DFT results

formula & symmetry & case & functional & remark & result \\
\hline
NiSi2 (nickel disilicide) & Fm-3m & Ca-for-Si substitution (Ca_Si), rich limits set by the pure elements or spontaneous vacancies, ignoring other compounds & PBEsol on r²SCAN geometries & not checked against measurements & solution energy (Ni-rich, Ca from bulk Ca) 0.64 eV; solution energy (Si-rich, Ca from bulk Ca) 1.32 eV \\
amorphous In-Ga oxide (In:Ga = 2:1) & - & O atom (bonded to 2 In and 1 Ga at 1.88 to 2.13 Å), defect-free, quenched sample 8 & HSE06 on r²SCAN geometries & such values missed their lab check; a learned potential made the glass & quadrupole coupling C_Q of ¹⁷O -3.58 MHz \\
Si(100)-(2×1):H (one H per dimer atom) & - & reaction Si-H* + SiH3(NiPr2) → Si-NiPr2* + SiH4 (ligand's swap with surface hydrogen), 1.18 nm² cell & HSE06-D3(BJ)//r²SCAN+rVV10 with a ωB97M-V cluster correction & not checked against measurements; a higher saddle may lie on the way & activation barrier (from the adsorbed state) 1.74 eV; transition-state energy (relative to the separated reactants) 1.19 eV; reverse barrier (from the adsorbed products) 1.13 eV; overall barrier (largest rise from any state to a later one, desorption included) 1.74 eV \\
amorphous InGaZnO4 of low density (4.75 g/cm³) & - & In atom (bonded to 4 O and 1 H; to 5 O without the defect; 2.12 Å from the defect) at an O vacancy holding one H (charge +1; as H on metal; the missing O was bonded to 2 In and 1 Ga; nearest metals Ga at 1.7 Å, In at 2.2 Å, In at 2.3 Å, Ga at 3.0 Å and Zn at 3.1 Å) & r2SCAN & such values missed their lab check, which had only other elements; a learned potential made the glass & quadrupole coupling C_Q of ¹¹⁵In 235 MHz; field-gradient asymmetry η 0.69 \\